Computed values

rhombohedral Bi2PoSe2 [R3m] by r²SCAN+D3(BJ) => hole mass (harmonic mean over directions) 0.293 m_e
rhombohedral La2SeF2Cl2 [R-3m], neutral selenium self-interstitial (Se(i)), 28-atom supercell by DD-PBE0 => computed widest gap near the Fermi level 3.400 eV, computed gap between filled and empty levels 3.400 eV